First-principles data

Calculations on triclinic Li₂TaNb₅O₁₆ [P1] with HSE06+BSE yield a binding energy of the first direct exciton of 0.637 eV, an energy of the first bright exciton of 3.991 eV and a 589 nm refractive index with excitonic contributions included of 2.376. Calculations on monoclinic Cs₂Rb₃LiF₆ [C2] with DFT-PBEsol yield a heat of formation of -2.6 eV/atom.